First-principles data

Compound, Functional, Remark, Result
protonolysis reaction Zn(C2H5)2(g) + HI(g) → Zn(C2H5)I(g) + C2H6(g), r2SCAN-D4//ωB97X-D3(BJ), -, ΔH_r(T = 298 K) -189.6 kJ mol⁻¹
gas-phase reaction Zn(OEt)2 + H2O → Zn(OH)(OEt) + EtOH, ωB97M-V//PBE0-D3(BJ), not checked against measurements, 298 K reaction enthalpy -2.8 kJ mol⁻¹; Gibbs energy change on reaction at 298 K and 1 bar -11 kJ mol⁻¹; Gibbs energy change on reaction at 500 K and 1 bar -19 kJ mol⁻¹; Gibbs energy change on reaction at 700 K and 1 bar -27 kJ mol⁻¹